Computed values

[HSE06-D3(BJ)//r2SCAN+rVV10 with a ωB97M-V cluster correction] a-SiO2 surface with OH coverage of 4.1 nm⁻², etch step (*O)SiF3 + HCOOH(g) → *OH + SiF3(OCHO)(g) (HCOOH breaking the last Si-O back bond; once the site has reacted with 2 HF), Si center with bond distances of 1.56, 1.57 and 1.57 Å to F and 1.60 Å to O before reaction, 1.60 Å bond cleaved, 1.45 nm² simulation cell (remark: r2SCAN+rVV10 missed its lab check on barriers; a higher saddle may lie on the way; one patch of a glass that a learned potential made; one site of one small amorphous model; the saddle covers only a later part of the step; the surface is metastable, as it has a lower form): activation energy from the adsorbed state = 0.94 eV, barrier height relative to the separated reactants = 0.33 eV